Computed values

- Pt5Cu3Al2 [C2/m, #12]: LDA (remark: doubtful: it includes the strain energy of another functional's geometry) enthalpy of formation -0.44 eV/atom